Calculations on interstitial H in cubic Sc2O3 (Ia-3) (charge -1) with r²SCAN yield a q_Bader(Sc) averaged over 3 atoms 4.1 Å from the defect center of 2.07 e and a q_Bader(O) averaged over 2 atoms 4.3 Å from the defect center of -1.38 e.